Computed values

[PW91] SbScSe2Te, two-dimensional crystal, +1% biaxial strain in its plane: calculated E_gap = 1.08 eV
[PBEsol] PbSe5Zn4 (R3m): calculated E_gap = 0.61 eV
[r2SCANh] 1T-VCl2 (P-3m1) (remark: not the ground state): calculated E_gap = 3.47 eV
[PBE+D3(BJ)] AsB4N3 (Pmm2): calculated E_gap = 0.25 eV
[HSE06] Ge5N8Si (Pm): calculated E_gap = 4.04 eV
[PBEsol] F5Li3Na2 (I4/mmm), +1.5% biaxial strain in the (001) plane: calculated E_gap = 6.71 eV
[LDA+SOC] CGe4Si4Zr (R3m): calculated E_gap = 0.00 eV
[PBE] MgO4SnZn2 (P-42m), -1.6% uniaxial strain along [001]: calculated E_gap = 0.78 eV
[LDA] NbNiSi (F-43m): calculated E_gap = 0.00 eV
[LDA] AsCaSY (P4/mmm): calculated E_gap = 0.00 eV
[PBEsol0] GeSi (Cm): calculated E_gap = 1.61 eV; vs experiment: Si0.5Ge0.5 (alloy, amorphous): optical gap 1.43 eV (film, hydrogenated a-Si,Ge:H, about 50 at.% Ge, magnetron sputtered, Tauc plot)
[PBE] Mo3ReS5Se3 (Pm), +1.5% biaxial strain in the (001) plane, other dimensions held: calculated E_gap = 0.00 eV